Compound, Symmetry, Theory, Calculated band gap [eV]
Be2MgP2, P-3m1, HSE, 1.28
Zn3Te2Se, Cc, DD-r2SCANH with spin-orbit coupling, 2.30